Computed values

At the LC-ωPBE-D3(BJ)/SMD//B3LYP-D4 level, Si–O bond rupture in the Si(NH2)2(OH)-OSiH3 cluster model of silicon oxynitride on acid hydrolysis by H3O⁺ in aqueous medium (plus 3 explicit H2O, etchant conc. 1 M, proceeding associatively) (remark: this method missed its lab check; the change with temperature is unreliable; probably overstates the barrier, as another protonated group would leave first) shows a log10 of the Eyring rate per bond in s⁻¹ (80 °C, 1 mol/L of etchant) of 4.1 and a log10 of the Eyring rate per bond in s⁻¹ (160 °C, 1 mol/L of etchant) of 5.6.